First-principles data

rev-vdW-DF2 run on Q³ α-cristobalite SiO2(101) surface (4.9 SiOH nm⁻²), band of the rock of CH3 bonded to N (mixed with the antisymmetric deformation of CH3 bonded to N; the 2nd highest in wavenumber of 4 such; one mode per cell) at the reacting site after the step O-SiMe3* + SiH(NMe2)3 → O-SiH(NMe2)2* + SiMe3(NMe2) (earlier: SiMe3(NMe2) binds at O-H and loses NMe2 as HNMe2), lateral cell size 1.6 nm² (remark: not checked against measurements; the product may have lower forms) finished: IR intensity per cell with the field normal to the surface = 11 km/mol